Calculated properties

rev-vdW-DF2 gives 5L-WS2 in the AbA/BaB/AcA/CbC/BcB stacking configuration (stacking order: bottom → top, anions: uppercase) (remark: not checked against measurements) a spacing between the facing atomic planes of layers 1 and 2 (from the bottom) of 3.056 Å, a spacing between the facing atomic planes of layers 2 and 3 (from the bottom) of 3.050 Å, a spacing between the facing atomic planes of layers 3 and 4 (from the bottom) of 3.050 Å and a spacing between the facing atomic planes of layers 4 and 5 (from the bottom) of 3.056 Å.
r2SCAN+rVV10 gives a 5-layer stack of BN in Ab Ca Bc Ca Ab stacking (sites lettered from the bottom, anions in capitals) a spacing between the facing atomic planes of layers 1 and 2 (from the bottom) of 3.277 Å, a spacing between the facing atomic planes of layers 2 and 3 (from the bottom) of 3.261 Å, a spacing between the facing atomic planes of layers 3 and 4 (from the bottom) of 3.261 Å and a spacing between the facing atomic planes of layers 4 and 5 (from the bottom) of 3.277 Å.
r2SCAN+rVV10 predicts that 5-ML WSe2 with AbA/BcB/AbA/CaC/AbA interlayer registry (stacking order: bottom → top, anions: uppercase) has a spacing between the facing atomic planes of layers 1 and 2 (from the bottom) of 3.276 Å, a spacing between the facing atomic planes of layers 2 and 3 (from the bottom) of 3.268 Å, a spacing between the facing atomic planes of layers 3 and 4 (from the bottom) of 3.269 Å and a spacing between the facing atomic planes of layers 4 and 5 (from the bottom) of 3.277 Å.
DFT (LDA) predicts that a stack of α-In2Se3 (fourfold side down), α-In2Se3 (fourfold side down) and α-In2Se3 (fourfold side up) (bottom to top) in AbBcA BaAcB AcBbA stacking (stacking order: bottom → top, anions: uppercase) (remark: not checked against measurements; rough, as the gap is nearly or fully closed) has a spacing between the facing atomic planes of layers 1 and 2 (from the bottom) of 2.843 Å and a spacing between the facing atomic planes of layers 2 and 3 (from the bottom) of 2.647 Å.
r2SCAN+rVV10 gives a 5-layer stack of H-MoTe2 in AbA CaC AbA CaC AbA stacking (stacking order: bottom → top, anions: uppercase) a spacing between the facing atomic planes of layers 1 and 2 (from the bottom) of 3.571 Å, a spacing between the facing atomic planes of layers 2 and 3 (from the bottom) of 3.563 Å, a spacing between the facing atomic planes of layers 3 and 4 (from the bottom) of 3.563 Å and a spacing between the facing atomic planes of layers 4 and 5 (from the bottom) of 3.571 Å.
optB86b-vdW predicts that 4L-MoSe2 in the AbA-BcB-CbC-BaB configuration (stacking order: bottom → top, anions: uppercase) (remark: not checked against measurements) has a spacing between the facing atomic planes of layers 1 and 2 (from the bottom) of 3.166 Å, a spacing between the facing atomic planes of layers 2 and 3 (from the bottom) of 3.174 Å and a spacing between the facing atomic planes of layers 3 and 4 (from the bottom) of 3.167 Å.
r2SCAN+rVV10 predicts that a stack of MoSe2, WSe2 and MoSe2 (bottom to top) in AbA BaB AbA stacking (sites lettered from the bottom, anions in capitals, strained to a common lattice) (remark: not checked against measurements) has a spacing between the facing atomic planes of layers 1 and 2 (from the bottom) of 3.260 Å and a spacing between the facing atomic planes of layers 2 and 3 (from the bottom) of 3.260 Å.
DFT (LDA) predicts that MoS2 with 4 layers stacked AbA, CaC, AbA, BaB from the bottom up (stacking order: bottom → top, anions: uppercase) (remark: not checked against measurements) has a spacing between the facing atomic planes of layers 1 and 2 (from the bottom) of 2.895 Å, a spacing between the facing atomic planes of layers 2 and 3 (from the bottom) of 2.897 Å and a spacing between the facing atomic planes of layers 3 and 4 (from the bottom) of 2.926 Å.